DFT results

| Compound | Space group | System | Method | Remark | Static permittivity |
|---|---|---|---|---|---|
| ordered Mg<sub>0.5</sub>Zn<sub>0.5</sub>Se | P3m1 | - | DFT-PBEsol | - | 8.8 |
| InBN2 | P-4m2 | -2% biaxial strain in the (001) plane | DFT-PBEsol | doubtful | 17.1 |
| B<sub>3</sub>N<sub>2</sub>P | I-4m2 | - | DFT-PBEsol | - | 9.7 |
| Ca6As2PI3 | C2/m | - | DFT-PBEsol | - | 12.6 |